crystal & space group & theory & formation energy [eV atom⁻¹] \\
\hline
InLa$_2$Te & Imma & GGA-PBEsol & -0.9 \\